First-principles data

With r2SCAN, we obtain for tetragonal CdO₂Sn (space group I4̄2d) (keeping the CdZnO₂ lattice) a mean distance to the nearest neighbour of 2.077 Å and a mean distance from the Sn site to its 4 nearest neighbours of 2.069 Å. With HSE06, we obtain for PbFCl-type FSY a bulk modulus of 112 GPa. Calculations on orthorhombic SeTeZr (space group I2₁2₁2₁) with PBEsol yield a volume of 33.8 Å³/atom. Calculations on tetragonal AuIn₂Ni₂ (space group I4mm) with PET-OMat-S (machine-learned potential) yield a volume of 17.3 Å³/atom. Calculations on triclinic HfO₂TiZr₂ (space group P1) with EV93 yield a density of states within about 0.4 eV of the Fermi level of 0.359 states/eV per atom. With HSE06, we obtain for orthorhombic Cs₂F₃IPd (space group Amm2) a density of 4.753 g/cm³, a mean distance to the nearest neighbour of 2.376 Å, a lattice constant a of 4.226 Å, a lattice constant b of 11.12 Å, a lattice constant c of 8.273 Å and a mean distance from the I site to its first shell of neighbours of 2.569 Å. With HSE06, we obtain for rhombohedral CGe₅PbSi₄Sn (space group R3) a density of states within about 0.4 eV of the Fermi level of 0.108 states/eV per atom. Calculations on TiPd5Si (space group P4/mmm) with r2SCAN yield an elastic constant C33 of 287.1 GPa, an elastic constant C44 of 79.76 GPa, a Poisson's ratio (Hill average) of 0.322, a longitudinal speed of sound in a polycrystal of 5.504 km/s, a transverse speed of sound in a polycrystal of 2.819 km/s and an elastic Debye temperature of 381.8 K. Calculations on tetragonal Ag₂MgSe₄Zr (space group I4̄) (keeping the MgAg₂TiSe₄ lattice) with r2SCAN yield a calculated band gap of 1.93 eV. With LDA, we obtain for rhombohedral AlBa₂Co (space group R3m) a density of states within about 0.2 eV of the Fermi level of 1.019 states/eV per atom and a mean Fermi velocity of 2.175 10⁵ m/s. With HSE06, we obtain for trigonal InN₂Sc (space group P3m1) a density of 5.580 g/cm³, a mean distance to the nearest neighbour of 2.150 Å, a lattice constant a of 3.724 Å and a lattice constant c of 18.61 Å. With HISS, we obtain for rhombohedral CuMg₄PdPt₂ (space group R3̄m) a volume of 15.6 Å³/atom.